Computed values

Formula & Case & Theory & Remark & Result \\
\hline
amorphous SiO$_2$ with 4.1 OH/nm² & reaction O-[C4H12NSi]* + RuCp2 → O-Ru(C5H5)* + [C4H12NSi]C5H5 (RuCp2 = bis(cyclopentadienyl)ruthenium) at a full inhibitor layer of bis(dimethylamino)dimethylsilane (bound by SiMe2(NMe2)2 + H* → SiC4H12N* + C2H7N; 2.1 per nm²), less one molecule per cell,, 1.45 nm² supercell, gas pressure 10 Pa & transition-state theory on ωB97M-V//r²SCAN+rVV10 & not checked against measurements; a higher saddle may lie on the way; from a constrained structure, not a true saddle; one patch of a glass that a learned potential made; the reference layer relaxed to a lower form; the slab has a lower form; with estimated vibrations & log10 k$_{fwd}$ (k$_{fwd}$ in s⁻¹, adsorbed reactant) at 250 °C -25.3 \\
OH⁻-mediated Si–O bond scission in the SiO$_2$ model cluster SiF$_3$-OSi(OH)$_3$ in water & 3 additional explicit H₂O, etchant at 1 mol L⁻¹, associative reaction path & r²SCAN-D4/SMD//B3LYP-D4 & this method missed its lab check; the change with temperature is unreliable & log10 of the per-bond transition state theory rate in s⁻¹ at 80 °C in 1 M etchant 3.9 \\
In-Ga-Zn oxide (amorphous, 2:2:1 metal atomic ratio) & O atom (bonded to 1 In, 1 Ga and 1 Zn at 1.82 to 2.05 Å), quenched structure 7, no defects & HSE06 on r²SCAN geometries & such values missed their lab check; a learned potential made the glass & ¹⁷O NMR quadrupolar coupling parameter C_Q 4.90 MHz \\
the reaction cyclo[C(C(C)(CH3))CHCC(C)CHCH]* → cyclo[C(C(C)(CH2))CHCC(C)CHCH]* + H* on Ru(10-11) & - & harmonic transition-state theory on RPBE//rev-vdW-DF2 & - & log10 k$_{fwd}$ (s⁻¹) at 200 °C 4.0; log10 k$_{fwd}$ (s⁻¹) at 300 °C 5.6; log10 k$_{fwd}$ (s⁻¹) at 400 °C 6.7; 300 °C reverse rate constant per site at unit coverages, log10(k/s⁻¹) 7.6 \\
SiH$_2$Cl$_2$ adsorbed on W(110)-(2×1)-O with 0.5 ML O in threefold hollows & coverage 0.88 per nm², reacted: split into SiH2Cl (on W) and Cl (on W), 1 Si-Cl bond opened & r²SCAN+rVV10 & not checked against measurements; other products may be lower & energy change on reactive adsorption of the gas-phase molecule (negative if exothermic) -1.72 eV \\
a free-standing (100) film of 6 cation layers cut from monoclinic (P21/c) HfO2 & with 1 HCl taken up on each face per 27 Å² cell & r²SCAN+rVV10 & not checked against measurements & CN_eff (cation layer 1 from the surface, two-face average) 5.9; CN_eff (cation layer 2 from the surface, two-face average) 6.7; CN_eff (cation layer 3 from the surface, two-face average) 6.8 \\
reaction BCl(NH$_2$)(g) + e⁻ → BCl⁻(g) + NH$_2$(g) & - & CCSD(T)//ωB97X-D3(BJ) & not checked against measurements & E$_{th}$ (thermochemical, 0 K) 4.02 eV \\
initially bare Ir(100), after adsorbing 20.4 H per nm² & reaction 1/2 H2(g) → H(surface), 1.18 nm² cell & rev-vdW-DF2//r²SCAN+rVV10 & r2SCAN+rVV10 missed its lab check & ΔE$_r$ averaged over coverage from 0 to this value -0.56 eV; incremental reaction energy, averaged from 13.6 per nm² up to this coverage -0.34 eV \\